Crystal, System, Method, Remark, Shortest F–Al bond length between adsorbate and surface [Å]
"F adatom on F-precovered (8.6 per nm²), Al-terminated Al₃Ta(110)", 1.4 nm² surface supercell, rev-vdW-DF2, the surface itself rearranges, 1.67